Calculated properties

Compound  Symmetry  Method  Electric field gradient V_zz at Ba [×10²¹ V/m²]  Quadrupole asymmetry parameter for barium  abs(C_Q) for Ba [MHz]  Highest NQR transition frequency for Ba [MHz]  Electric field gradient V_zz at In [×10²¹ V/m²]  Quadrupole asymmetry parameter for indium
Ba2Au6InGe  C2/m  r²SCAN  2.44  0.28  13.9  7.04  9.59  0.49